Calculated properties

## Hf-substituted cubic SrTiO3 (Pm-3m) ([Hf] = 2.1×10²¹ cm⁻³, 12.5% of Ti sites), neutral dopants on a regular lattice, r2SCAN cell of the dopant-free crystal, SOC off
TASK on r2SCAN geometries results
remark: not checked against measurements; forms that distort the whole host were lower
v_doped/v_undoped (conduction band velocity, supercell folding corrected, at the filling level for one electron per dopant): 0.95
retained spectral weight (unfolded conduction band, at the level for 1 electron/dopant): 95 %
site-projected CB weight on Hf (at the filling level for 1 electron/dopant): 3.0 %
percentage contribution of the replaced atom to the undoped conduction band, at the level it would fill to if each dopant gave one electron: 12 %

## AlSb:Ge (F-43m, N_Ge = 5.4×10²⁰ cm⁻³, 3.12% of Al sites), periodic impurity array (q = 0), undoped r2SCAN+rVV10 latt. params., w/o SOC
TASK on r2SCAN geometries results
remark: not checked against measurements
v_doped/v_undoped (conduction band velocity, supercell folding corrected, at the filling level for one electron per dopant): 0.97
retained spectral weight (unfolded conduction band, at the level for 1 electron/dopant): 83 %
site-projected CB weight on Ge (at the filling level for 1 electron/dopant): 4.1 %
percentage contribution of the replaced atom to the undoped conduction band, at the level it would fill to if each dopant gave one electron: 1.3 %